Simulation summary

1. monoclinic Ga$_{3}$Sc$_{5}$ in #12: DFT-r2SCAN (remark: the magnetic order is undecided) magnetic moment 0.04 μB/atom
2. cubic AlBaNaH$_{6}$ in #216: DFT-r2SCAN magnetic moment 0.00 μB/atom
3. tetragonal FeMg$_{3}$Sc$_{4}$ in #123: DFT-r2SCAN (remark: the magnetic order is undecided) magnetic moment 0.00 μB/atom
4. Cu2SnSe2S in Cmc21: HSE06+D3 magnetic moment 0.00 μB/atom
5. Nb2PtTe6 in C2/m: r2SCAN+rVV10 magnetic moment 0.00 μB/atom
6. cubic TiSe$_{2}$ in #227: DFT-r2SCAN magnetic moment 0.00 μB/atom
7. orthorhombic Al$_{5}$Hf$_{2}$Mg in #55: DFT-r2SCAN magnetic moment 0.00 μB/atom
8. orthorhombic Cu$_{6}$La$_{5}$ in #65: DFT-r2SCAN (remark: the magnetic order is undecided) magnetic moment 0.09 μB/atom
9. rhombohedral Ca$_{2}$Li$_{3}$ in #166: DFT-r2SCAN magnetic moment 0.00 μB/atom
10. orthorhombic Ga$_{2}$RuLa in #63: DFT-r2SCAN magnetic moment 0.00 μB/atom
11. CuZnGaSe3 in C2221: r2SCAN+rVV10 magnetic moment 0.00 μB/atom
12. rhombohedral PdK$_{6}$Si$_{2}$ in #166: DFT-r2SCAN magnetic moment 0.00 μB/atom
13. monoclinic Sn$_{4}$TiHf$_{3}$O$_{12}$ in #6: DFT-r2SCAN magnetic moment 0.00 μB/atom
14. orthorhombic AlScY in #63: DFT-r2SCAN magnetic moment 0.00 μB/atom
15. hexagonal Zr$_{5}$Ge$_{3}$B in #193: DFT-r2SCAN magnetic moment 0.00 μB/atom
16. Y2Sc2Tl2O in I4/mmm: r2SCAN+rVV10 magnetic moment 0.00 μB/atom
17. tetragonal SnPb$_{3}$ in #115: r2SCAN+rVV10 magnetic moment 0.00 μB/atom
18. Sc2Mo2C3 in C2/m: DFT-r2SCAN magnetic moment 0.00 μB/atom
19. monoclinic MoMg$_{15}$Si$_{16}$O$_{48}$ in #8: DFT-r2SCAN magnetic moment 0.00 μB/atom
20. ScV2O6 in Cm: r2SCAN+U magnetic moment 0.00 μB/atom
21. monoclinic LiSb$_{3}$O$_{8}$ in #14: DFT-r2SCAN magnetic moment 0.00 μB/atom
22. Ag4Sn3Se8 in R-3m: r2SCAN+rVV10 magnetic moment 0.00 μB/atom
23. cubic HgGd in #221: DFT-r2SCAN magnetic moment 3.90 μB/atom
24. tetragonal MnCa$_{2}$Si$_{2}$O$_{7}$ in #113: DFT-HSE06 magnetic moment 0.00 μB/atom
25. tetragonal Pt$_{5}$ZrSi in #123: DFT-r2SCAN magnetic moment 0.00 μB/atom
26. hexagonal SnTi$_{2}$ in #189: r2SCANh (remark: the magnetic order is undecided) magnetic moment 0.00 μB/atom
27. LiMn(CO3)2 in P-1: r2SCAN+U magnetic moment 0.00 μB/atom
28. monoclinic Ru$_{2}$SeS$_{3}$ in #4: r2SCAN+rVV10 magnetic moment 0.00 μB/atom
29. monoclinic FeLa$_{16}$O$_{16}$Se$_{3}$S$_{8}$ in #8: DFT-r2SCAN (remark: the magnetic order is undecided) magnetic moment 0.09 μB/atom
30. orthorhombic Ti$_{2}$LuNaO$_{6}$ in #26: DFT-r2SCAN magnetic moment 0.00 μB/atom
31. Ba2In2O5 in Ima2: DFT-r2SCAN magnetic moment 0.00 μB/atom
32. cubic SnRh$_{4}$Mg$_{3}$ in #229: DFT-r2SCAN magnetic moment 0.00 μB/atom